Ni2ScCaGe2 (space group P-3m1, trigonal) by DFT (r2SCAN) -> imaginary part of the dielectric constant due to interband transitions at 3 eV 11, imaginary part of the dielectric constant due to interband transitions at 5 eV 8.6
Ga6Au3Ba2 (space group P-62m, hexagonal) by DFT (r2SCAN) -> intraband plasma frequency 3.58 eV, rms band velocity at the Fermi level 5.00 ×10⁵ m/s, bulk resistivity × electron mean free path 21.0 ×10⁻¹⁶ Ω m², minimum plasma frequency 3.17 eV, largest principal plasma frequency 4.28 eV, figure of merit ρλ along the optimal transport axis 12.7 ×10⁻¹⁶ Ω m²
Tc2O5F4 (space group P21/c, monoclinic) by r²SCAN+rVV10 -> electron effective mass m* 21.00 m₀
Au9Cu2Ba (space group I41/amd, tetragonal) by DFT (r2SCAN) -> imaginary part of the dielectric constant due to interband transitions at 0.5 eV 128, imaginary part of the dielectric constant due to interband transitions at 0.75 eV 84, imaginary part of the dielectric constant due to interband transitions at 1 eV 41, imaginary part of the dielectric constant due to interband transitions at 1.25 eV 24, imaginary part of the dielectric constant due to interband transitions at 1.5 eV 17, imaginary part of the dielectric constant due to interband transitions at 2 eV 8.1
C3H9ClN4O7 (space group P-1, triclinic) by hybrid DFT (HSE06) -> calculated band gap 3.86 eV
IrRhBaGe2 (space group I-4m2, tetragonal) by DFT (r2SCAN) -> imaginary part of the dielectric constant due to interband transitions at 0.5 eV 23, imaginary part of the dielectric constant due to interband transitions at 0.75 eV 21, imaginary part of the dielectric constant due to interband transitions at 1 eV 19, imaginary part of the dielectric constant due to interband transitions at 1.25 eV 18, imaginary part of the dielectric constant due to interband transitions at 1.5 eV 21, imaginary part of the dielectric constant due to interband transitions at 2 eV 13
Rb3H6B (space group Cmc21, orthorhombic) by DFT (r2SCAN) -> nearest-neighbour bond length d(B–H) 1.22 Å, nearest-neighbour bond length d(Rb–H) 2.85 Å
Fr3GeF7 (space group P4/mbm) by DFT (r2SCAN) -> ⟨V_Bader⟩(Fr) 38.9 Å³, ⟨V_Bader⟩(Ge) 5.4 Å³, ⟨V_Bader⟩(F) 15.7 Å³
Ti2AgLa5O7S5 (space group Pnma, orthorhombic) by DFT (r2SCAN) -> electron DOS effective mass 8.8 m₀, effective density of states for electrons at T = 300 K 6.5e+20 cm⁻³, energy separation between the two lowest conduction bands 0.00 eV, hole mass 2.0 m₀, effective hole mass for density of states calculations 1.6 m₀, hole effective density of states (Nv) at 300 K 5e+19 cm⁻³
Ru3Ba2O8 (space group C2/m, monoclinic) by DFT (r2SCAN) -> E_f -1.78 eV per atom
BaLaMn2O5 (space group P4/mmm) by r²SCAN+U -> principal EFG component V_zz at the Ba site 8.08 ×10²¹ V/m², η_Q(Ba) 0.00, Ba NQCC (absolute value) 46.1 MHz, position of the highest-frequency peak in the barium NQR spectrum 23.1 MHz, principal EFG component V_zz at the La site -7.18 ×10²¹ V/m², η_Q(La) 0.00
BaO2 (space group C2/c) by DFT (r2SCAN) -> splitting of the top two valence bands 0.04 eV
HfPa3Li3Se8 (space group R-3m, rhombohedral) by DFT (r2SCAN) -> volume per atom 24.6 A^3/atom
Zn8Cu2Pd (space group Imm2, orthorhombic) by DFT (r2SCAN) -> nearest-neighbour bond length d(Cu–Zn) 2.44 Å, nearest-neighbour Zn–Zn distance 2.52 Å, nearest-neighbour bond length d(Pd–Zn) 2.63 Å
Pt7HfCa2P3 (space group I-4m2, tetragonal) by DFT (r2SCAN) -> imaginary part of the dielectric constant due to interband transitions at 3 eV 14, imaginary part of the dielectric constant due to interband transitions at 5 eV 8.9
SrKF4 (space group I41/amd, tetragonal) by DFT (r2SCAN) -> average Bader charge of K 0.90 e, average Bader charge of Sr 1.73 e, average Bader charge of F -0.66 e